formula	symmetry	case	theory	computed band gap [eV]
monoclinic ordered ZrS1.5Se0.5	Cm	-	r²SCAN+rVV10	0.37
trigonal SnGeSi	P3m1	+2.4% uniaxial deformation along [0001]	PBE	0.00